First-principles data

r2SCAN+rVV10 run on AlN(0001), with three F for every four top Al atoms, surface Al atom (bonded to 3 N, and to C of the adsorbate; 1.7 Å below the adsorbate-free surface's top heavy atom) beside reacted AlMe2Cl (split into C2H6Al (on Al and F) and Cl (on Al)), coverage 1.00 per nm² (remark: the slab has an unscreened polarization field; other products may be lower) finished: smallest bonded Al–N distance = 1.88 Å, longest Al–N bond = 1.91 Å, substrate–adsorbate bond distance d(Al–C) = 2.10 Å